DFT results

Hf3Co2Ni (space group Cmmm); r²SCAN; shortest Hf–Co distance 2.74 Å; shortest Hf–Ni distance 2.74 Å
Sn4PTe2Se (space group P2/m); r2SCAN+rVV10; imaginary part of the interband dielectric function at 0.5 eV 29; imaginary part of the interband dielectric function at 0.75 eV 9.0; imaginary part of the interband dielectric function at 1 eV 9.1; imaginary part of the interband dielectric function at 1.25 eV 28; imaginary part of the interband dielectric function at 1.5 eV 57; imaginary part of the interband dielectric function at 2 eV 49
ZnNiOS (space group P63mc); r²SCAN; number of 3p electrons per sulfur atom in filled states 5.1; band center ε_3p − E_VBM of occupied S states -3.32 eV
Sc2Ru3Sn5 (space group I-43m), 119Sn Mössbauer spectroscopy; r²SCAN; average Mössbauer isomer shift (IS) referenced to CaSnO3 or SnO2 1.85 mm/s
K2Dy2NpSe6 (space group C2/m); r2SCAN+rVV10 shifted to the HSE06 gap; index of refraction at 589 nm for light polarized perpendicular to the ab-plane 2.21; refractive index along the a axis at 589 nm 2.49; refractive index at 589 nm for light polarized along b 2.49
HfAgSi (space group P-6m2); r²SCAN; G-modulus 53.3 GPa; Young's modulus E 142 GPa; lateral contraction ratio ν 0.34; crystal density 10.2 g cm⁻³; bulk modulus under hydrostatic loading 142 GPa; universal anisotropy index A^U 1.1
LaY2ScSe6 (space group R3); r2SCAN+rVV10; mn* parallel to the (001) plane 1.4 m₀; effective mass of electrons along the crystallographic c axis 3.1 m₀
Y2Au6Ga (space group P-3m1); r²SCAN; R(450 nm) 60 %; R(550 nm) 73 %; R(633 nm) 72 %; R(650 nm) 71 %
Ir2PtZn8 (space group Cmmm); r²SCAN; density of states at the Fermi level with spin-orbit coupling 0.40 per eV per atom; atomization energy per atom with SOC 2.96 eV atom⁻¹
Zr6Pb2O (space group P4/mnc); r²SCAN; heat of formation -0.77 eV atom⁻¹
Nb6CrGa (space group Pm-3); r²SCAN; ε′(633 nm) -9.5; optical dielectric constant (imaginary part, 633 nm) 28
Ca2Rh5GeSi2 (space group P4/mbm); r²SCAN; ε′(633 nm) -0.22; optical dielectric constant (imaginary part, 633 nm) 20